ScNb₂Si₂ (#127), (100) surface, 10.3 Å film
functional: DFT-PBEsol
density of states within about 0.2 eV of the Fermi energy: 0.852 states/eV per atom

V₃SiC (#62), (001) surface, 5.6 Å film
functional: PET-OMAD-S (machine-learned potential)
surface energy per unit area: 2.73 J/m²

Nb₂CN (#36)
functional: DFT (r2SCAN)
density of states within about 0.4 eV of the Fermi energy: 0.509 states/eV per atom

Rb2CaZn2S4 (C2/m), In substituting for Zn, 1 in 8
functional: DFT (r2SCAN)
total spin magnetic moment of the cell: 1 μB
maximum spin magnetic moment on a single atom: 0.207 μB

PtAgBi₂O₆ (#146), neutral oxygen vacancy (3-fold site), 30-atom cell
functional: DFT-PBEsol
remark: doubtful: the average over energy may be far from the value at the Fermi level itself, and can even change the other way
density of states within about 0.4 eV of the Fermi energy: 0.355 states/eV per atom

Mg₂B (#164), (112̄0) surface, 6.3 Å film
functional: DFT (r2SCAN)
average nearest-neighbor distance ⟨dNN⟩: 2.367 angstrom
film thickness (nucleus to nucleus): 5.100 angstrom
minimum interatomic distance: 1.609 angstrom

Zr₄NbPd₃ (#123), (110) surface, 9.6 Å film
functional: DFT (r2SCAN)
work function φ: 3.91 eV

Ca₃Mg₄Ge₄ (#12), zinc atom occupying a germanium lattice site (6-fold site), 1 in 12
functional: DFT-PBEsol
density of states within about 0.4 eV of the Fermi energy: 0.257 states/eV per atom

K₃CrH₆ (#225), (110) surface, 8.9 Å film
functional: r2SCAN+rVV10
magnetization M: 0.30 Bohr magnetons per atom

Ba₃Ti₂MoO₉ (#164), neutral titanium vacancy, 30-atom cell, from the pure elements
functional: DFT-PBEsol
E_form: 6.27 eV

V₄N₃ (#139), (100) surface, 10.1 Å film
functional: vdW-DF3-opt1
remark: doubtful: it includes the strain energy of another functional's geometry
surface energy per unit area: 1.69 J/m²

Ir₂ZnGa (#225), indium atom occupying a gallium lattice site, 1 in 8
functional: DFT (r2SCAN)
ΔE_sub: 1.05 eV